Calculations on an As-for-Ge substitution (site 5 of 6) in Sn₅Ge₆Si₅ (P1, No. 1) (1 out of 12) with r²SCAN yield a substitution energy of 0.31 eV.

Calculations on Mg substituting for Bi in Cs2AgBiBr6 (Fm-3m) (1 in 4) with GGA-PBEsol (remark: doubtful) yield a substitution energy of -1.45 eV.

Calculations on a Pb-for-Al substitution (8-fold site) in RuRh₂Al₃ (P4/mmm, No. 123) (1 out of 12) with r²SCAN+rVV10+SOC yield a substitution energy of 3.58 eV.

With rVV10, we obtain for an In-for-Zr substitution in ZrS₃ (P2₁/m, No. 11) (1 out of 8) a substitution energy of 4.94 eV.

Calculations on an As-for-N substitution in Ca₄N₂ClI (R3̄m, No. 166) (1 out of 8) with MACE-MPA-0 (machine-learned potential) yield a substitution energy of 0.62 eV.

With r²SCAN, we obtain for a Hg-for-In substitution in wolframite-type InVO₄ (P2/c, No. 13) (1 out of 4) a substitution energy of 5.11 eV.

With r²SCAN, we obtain for an In-for-Hg substitution in Hg₃AsS₄Br (P6₃mc, No. 186) (1 out of 12) (remark: doubtful) a substitution energy of -0.14 eV.

With r²SCAN+rVV10+SOC, we obtain for a Bi-for-Te substitution (site 1 of 3) in W₃MoS₅Te₃ (P3m1, No. 156) (1 out of 9) a substitution energy of 1.01 eV.

Calculations on a Ga-for-Cu substitution (site 1 of 2) in kesterite Cu₂ZnGeS₄ (I4̄, No. 82) (1 out of 8) with optB88-vdW (remark: doubtful) yield a substitution energy of 0.71 eV.

Calculations on a Mo-for-W substitution (site 4 of 4) in W₂SSe₃ (P3m1, No. 156) (1 out of 12) with r²SCAN+rVV10 yield a substitution energy of -0.44 eV.

With r²SCAN+SOC, we obtain for a Cd-for-Ag substitution in IrAgCu₆ (P4/mmm, No. 123) (1 out of 4) a substitution energy of -0.20 eV.

With LDA, we obtain for a Ga-for-Sn substitution in Chevrel-phase Mo₆SnSe₈ (1 out of 4) (remark: doubtful: it includes the strain energy of another functional's geometry) a substitution energy of 0.10 eV.

With PBEsol+D3, we obtain for an I-for-Te substitution (site 2 of 6) in CsSiTe₃ (Cc, No. 9) (1 out of 24) (remark: doubtful: it includes the strain energy of another functional's geometry) a substitution energy of -0.33 eV.

Calculations on a W-for-In substitution in Cu3Au-type Pt₃In (1 out of 8) with SOGGA11 yield a substitution energy of -0.60 eV.

With MACE-MPA-0 (machine-learned potential), we obtain for a La-for-Y substitution (next to 2 As and 4 Se) in Y₄AsSe₃ (Pm3̄m, No. 221) (1 out of 16) a substitution energy of -0.16 eV.

With BEEF-vdW, we obtain for a Fe-for-Ni substitution in Ti₂NiB₂ (P4/mbm, No. 127) (1 out of 8) (remark: doubtful: it includes the strain energy of another functional's geometry) a substitution energy of -0.29 eV.